Computed values

crystal, case, method, remark, shortest edge of the pseudocubic cell [Å], middle edge of the pseudocubic cell [Å], longest edge of the pseudocubic cell [Å]
La-doped tetragonal (P42/nmc) Hf₀.₅Zr₀.₅O₂ with La on 6.25% of cation sites and compensating vacancies on 1.56% of O sites, "-1% biaxial strain relative to the polar phase's (111) plane, lowest-energy orientation for this phase, one Hf₁₅Zr₁₅La₂O₆₃ SQS cell", r2SCAN, "not checked against measurements; the tetragonal cell is distorted, and is tetragonal only on average", 5.116, 5.128, 5.270
ZrO₂ in the antipolar Pbca structure with a cation-site Ti doping level of 18.8%, "relaxed lattice parameters and positions (zero stress), one Zr₂₆Ti₆O₆₄ SQS, no configurational averaging", PBEsol, not checked against measurements, 4.958, 5.022, 5.194
"Hf₀.₅Zr₀.₅O₂:Al (Pca2₁, 6.25% cation-site substitution, 1.56% of O sites vacant for charge balance)", "0% biaxial strain relative to the polar phase's (001) plane, lowest-energy orientation for this phase, one Hf₁₅Zr₁₅Al₂O₆₃ SQS cell", LDA, not checked against measurements, 4.977, 5.003, 5.179
monoclinic (P21/c) Hf0.5Zr0.5O2 with Ge on 6.25% of the cation sites, "clamped to the polar phase's (001) plane at -1% biaxial strain, in its own lowest orientation, one quasi-random Hf15Zr15Ge2O64 cell", r2SCAN+rVV10, not checked against measurements, 4.968, 5.225, 5.294
"Hf₀.₅Zr₀.₅O₂:Y (Pca2₁, 6.25% cation-site substitution, 1.56% of O sites vacant for charge balance)", "-2% biaxial strain relative to the polar phase's (001) plane, lowest-energy orientation for this phase, one Hf₁₅Zr₁₅Y₂O₆₃ SQS cell", LDA, not checked against measurements, 4.912, 5.103, 5.232
Ge-substituted ZrO₂ with the tetragonal P42/nmc structure and an Ge cation fraction of 6.25%, "+2% biaxial strain relative to the polar phase's (001) plane, lowest-energy orientation for this phase, one Zr₃₀Ge₂O₆₄ SQS cell", PBEsol, "not checked against measurements; the tetragonal cell is distorted, and is tetragonal only on average", 5.046, 5.133, 5.385
Lu/Ta co-doped orthorhombic Pbcn HfO₂ with 12.5% Lu and 12.5% Ta on the cation sites, "relaxed lattice parameters and positions (zero stress), one Hf₂₄Lu₄Ta₄O₆₄ SQS, no configurational averaging", r2SCAN, not checked against measurements, 4.910, 5.232, 5.752
non-polar Pbcn phase of HfO₂ with 3.12% of the cations replaced by Ti, "relaxed lattice parameters and positions (zero stress), one Hf₃₁TiO₆₄ SQS, no configurational averaging", r2SCAN, not checked against measurements, 4.895, 5.211, 5.733
In/Ta co-doped orthorhombic Pbcn ZrO₂ with 12.5% In and 12.5% Ta on the cation sites, "relaxed lattice parameters and positions (zero stress), one Zr₂₄In₄Ta₄O₆₄ SQS, no configurational averaging", r2SCAN, not checked against measurements, 4.951, 5.228, 5.739
non-polar orthorhombic (Pbcn) Hf0.5Zr0.5O2 with Sc on 3.12% of the cation sites and Ta on 3.12% of the cation sites, "stress-free, one quasi-random Hf15Zr15ScTaO64 cell", r2SCAN, not checked against measurements, 4.936, 5.224, 5.730
Sm-doped antipolar orthorhombic Pbca Hf₀.₅Zr₀.₅O₂ with 18.8% Sm on the cation sites and 4.69% charge-compensating O vacancies on the O sites, "relaxed lattice parameters and positions (zero stress), one Hf₁₃Zr₁₃Sm₆O₆₁ SQS, no configurational averaging", LDA, not checked against measurements; the antipolar phase is strongly distorted, 5.075, 5.111, 5.190
"Ti-substituted Pca2₁ Hf₀.₅Zr₀.₅O₂, 6.25% of cation sites", "-2% biaxial strain relative to the polar phase's (001) plane, lowest-energy orientation for this phase, one Hf₁₅Zr₁₅Ti₂O₆₄ SQS cell", PBEsol, not checked against measurements, 4.914, 5.129, 5.249
ZrO₂ in the antipolar Pbca structure with a cation-site Si doping level of 6.25%, "+1% biaxial strain relative to the polar phase's (001) plane, lowest-energy orientation for this phase, one Zr₃₀Si₂O₆₄ SQS cell", r2SCAN+rVV10, not checked against measurements, 4.961, 5.099, 5.359
"O-deficient La-doped monoclinic ZrO₂ (P21/c), 6.25% of cations replaced by La, 1.56% of O sites vacant to balance the dopant and 3.12% more vacant and uncompensated", "relaxed lattice parameters and positions (zero stress), one Zr₃₀La₂O₆₁ SQS, no configurational averaging", LDA, not checked against measurements, 5.090, 5.214, 5.229
Al-doped tetragonal (P42/nmc) HfO₂ with Al on 6.25% of cation sites and compensating vacancies on 1.56% of O sites, "-1% biaxial strain relative to the polar phase's (001) plane, lowest-energy orientation for this phase, one Hf₃₀Al₂O₆₃ SQS cell", PBEsol, "not checked against measurements; the tetragonal cell is distorted, and is tetragonal only on average", 4.948, 5.081, 5.167
Be-doped tetragonal (P42/nmc) HfO₂ with Be on 3.12% of cation sites and compensating vacancies on 1.56% of O sites, "relaxed lattice parameters and positions (zero stress), one Hf₃₁BeO₆₃ SQS, no configurational averaging", r2SCAN+rVV10, "not checked against measurements; the tetragonal cell is distorted, and is tetragonal only on average", 5.050, 5.055, 5.170
non-polar Pbcn phase of HfO₂ with 6.25% of the cations replaced by Si, "relaxed lattice parameters and positions (zero stress), one Hf₃₀Si₂O₆₄ SQS, no configurational averaging", r2SCAN+rVV10, not checked against measurements, 4.874, 5.137, 5.624
"Nb,N-codoped t-Hf₀.₅Zr₀.₅O₂ (P42/nmc) with 6.25% Nb on the cation sublattice and 3.12% N on the anion sublattice", "relaxed lattice parameters and positions (zero stress), one Hf₁₅Zr₁₅Nb₂O₆₂N₂ SQS, no configurational averaging", HSE06, not checked against measurements, 5.068, 5.069, 5.212
Gd-doped tetragonal (P42/nmc) ZrO₂ with Gd on 6.25% of cation sites and compensating vacancies on 1.56% of O sites, "+3% biaxial strain relative to the polar phase's (111) plane, lowest-energy orientation for this phase, one Zr₃₀Gd₂O₆₃ SQS cell", r2SCAN+rVV10, "not checked against measurements; the tetragonal cell is distorted, and is tetragonal only on average", 5.156, 5.162, 5.276
dual cation-doped m-Hf₀.₅Zr₀.₅O₂ (P21/c) with La on 3.12% and Ga on 3.12% of cation sites and charge-compensating vacancies on 1.56% of O sites, "relaxed lattice parameters and positions (zero stress), one Hf₁₅Zr₁₅LaGaO₆₃ SQS, no configurational averaging", r2SCAN, not checked against measurements, 5.141, 5.195, 5.330
tetragonal (P42/nmc) HfO2 with Ge on 18.8% of the cation sites, "stress-free, one quasi-random Hf26Ge6O64 cell", r2SCAN, "not checked against measurements; the tetragonal cell is distorted, and is tetragonal only on average", 4.982, 5.038, 5.279
Sc-doped orthorhombic Pbcn Hf₀.₅Zr₀.₅O₂ with 6.25% of cation sites doped and charge-compensating O vacancies on 1.56% of O sites, "-3% biaxial strain relative to the polar phase's (001) plane, lowest-energy orientation for this phase, one Hf₁₅Zr₁₅Sc₂O₆₃ SQS cell", PBEsol, not checked against measurements, 4.883, 5.076, 5.780
monoclinic P21/c HfO₂ with 6.25% cation-site Sr doping and 3.12% of O sites vacant for charge compensation, "-2% biaxial strain relative to the polar phase's (001) plane, lowest-energy orientation for this phase, one Hf₃₀Sr₂O₆₂ SQS cell", PBEsol, not checked against measurements, 4.922, 5.149, 5.384
monoclinic P21/c Hf₀.₅Zr₀.₅O₂ with 3.12% Ge substitution on the cation sublattice and 1.56% uncompensated vacancies on the O sublattice, "relaxed lattice parameters and positions (zero stress), one Zr₁₆Hf₁₅GeO₆₃ SQS, no configurational averaging", r2SCAN+rVV10, not checked against measurements, 5.104, 5.215, 5.281
"La,Nb co-doped antipolar orthorhombic Pbca HfO₂ with 12.5% La and 12.5% Nb on the cation sites", "relaxed lattice parameters and positions (zero stress), one Hf₂₄La₄Nb₄O₆₄ SQS, no configurational averaging", LDA, not checked against measurements, 5.020, 5.066, 5.216
Yb-doped antipolar orthorhombic Pbca Hf₀.₅Zr₀.₅O₂ with 12.5% Yb on the cation sites and 3.12% charge-compensating O vacancies on the O sites, "relaxed lattice parameters and positions (zero stress), one Hf₁₄Zr₁₄Yb₄O₆₂ SQS, no configurational averaging", LDA, not checked against measurements, 5.008, 5.066, 5.196
HfO₂ in the antipolar Pbca structure with a cation-site Si doping level of 6.25%, "+1% biaxial strain relative to the polar phase's (001) plane, lowest-energy orientation for this phase, one Hf₃₀Si₂O₆₄ SQS cell", LDA, not checked against measurements, 4.886, 4.998, 5.259
dual cation-doped m-ZrO₂ (P21/c) with Gd on 6.25% and Si on 3.12% of cation sites and charge-compensating vacancies on 1.56% of O sites, "relaxed lattice parameters and positions (zero stress), one Zr₂₉Gd₂SiO₆₃ SQS, no configurational averaging", PBEsol, not checked against measurements, 5.156, 5.203, 5.340
"Nb,N-codoped t-ZrO₂ (P42/nmc) with 3.12% Nb on the cation sublattice and 1.56% N on the anion sublattice", "relaxed lattice parameters and positions (zero stress), one Zr₃₁NbO₆₃N SQS, no configurational averaging", r2SCAN, not checked against measurements, 5.091, 5.091, 5.230
antipolar orthorhombic (Pbca) HfO2 with Y on 3.12% of the cation sites and Ta on 3.12% of the cation sites, "stress-free, one quasi-random Hf30YTaO64 cell", r2SCAN, not checked against measurements, 5.012, 5.068, 5.233
sub-stoichiometric tetragonal Hf₀.₇₅Zr₀.₂₅O₂ (P42/nmc) with 3.12% uncompensated vacancies on O sites, "relaxed lattice parameters and positions (zero stress), one Hf₂₄Zr₈O₆₂ SQS, no configurational averaging", HSE06, not checked against measurements, 5.055, 5.061, 5.179
monoclinic P21/c Hf₀.₅Zr₀.₅O₂ with 3.12% cation-site Zn doping and 1.56% of O sites vacant for charge compensation, "0% biaxial strain relative to the polar phase's (001) plane, lowest-energy orientation for this phase, one Zr₁₆Hf₁₅ZnO₆₃ SQS cell", r2SCAN+rVV10, not checked against measurements, 5.038, 5.243, 5.269